First-principles data

Au1 Ni2 Pt1 Sc4(101̄0) surface [#166], 5.3 Å slab
functional: SevenNet-0 (machine-learned potential)
surface energy: 1.05 J/m2

V (vanadium) [#229], (111) surface, 7.7 Å slab
functional: LDA
remark: doubtful: it includes the strain energy of another functional's geometry
surface energy: 2.95 J/m2
measured: V (bcc, Im-3m): mean surface energy = 2.5 J/m²